compound, space group, system, theory, remark, result
Zr3Ru12AlC4, P4/mmm, (100) surface, r2SCAN, "on the ZrRu2Al side of (100), with the saddle 0.23 eV below the gas", barrier to splitting gaseous N2 in r2SCAN 0.00 eV
VNi12CuZn2, I4/mmm, (111) surface, r2SCAN, "on (111), next to Ni and V", barrier to splitting gaseous N2 in r2SCAN 0.30 eV; barrier to splitting adsorbed N2 in r2SCAN 0.96 eV; transition-state energy for splitting N2 in r2SCAN 0.30 eV; energy of N2's fragments side by side in r2SCAN -1.68 eV